DFT results

We ran PBEsol on AlTaO4 in I41md and found that its energy relative to the Pbcn structure is 39.28 meV/atom.